First-principles data

1. tetragonal Dy2Mo3O12 [No. 113]: r2SCANh (remark: 4f levels left out) computed minimum direct band gap 4.89 eV, bandgap calculated with spin–orbit coupling (SOC) 4.86 eV